Calculated properties

[BEEF-vdW] C8 Mg3 Sr1 (Cm, #8) (remark: doubtful: it includes the strain energy of another functional's geometry): MgC2–SrC2 mixing energy (C2/m endmembers as reference) = 63.82 meV atom⁻¹